Calculated properties

crystal & space group & case & theory & remark & room-temperature resistivity [uOhm cm] \\
\hline
GaSr$_{2}$Ge & Amm2 & on the lattice of Ca2GaGe & PBEsol & doubtful & 109.7 \\
CuIr & P4/nmm & on the lattice of AgCu & r2SCAN & - & 27.0 \\
TiAs & P63/mmc & at 5 GPa & PBEsol & - & 28.3 \\
Li5Ga4 & P-3m1 & - & PBEsol & - & 12.0 \\
Zn$_{2}$PtSr & R3m & - & PBEsol & - & 20.5 \\
VNbB$_{2}$ & Amm2 & - & PBEsol & - & 10.8 \\
Zr3CN2 & Immm & - & PBEsol & - & 12.5 \\
Ti$_{2}$TaN$_{3}$ & Amm2 & - & PBEsol & - & 43.9 \\
Al$_{2}$Ni & P$\bar{6}$2m & on the lattice of IrAl2 & PBEsol & - & 23.2 \\
In$_{6}$AgBa & P4/mmm & - & PBEsol & - & 23.2 \\
AgScMg$_{2}$ & P4mm & - & r2SCAN & - & 15.5 \\
AlIr$_{2}$TaSr & I$\bar{4}$m2 & - & PBEsol & - & 43.4 \\
SrAuCuSi2 & I-4m2 & - & r2SCAN & - & 13.5 \\
Ir$_{3}$Mo & Pm$\bar{3}$m & - & r2SCAN & - & 16.4 \\
RhPtMo$_{2}$ & P4/mmm & - & PBEsol & - & 13.9 \\
TaZnNi & P63/mmc & - & PBEsol & - & 33.0 \\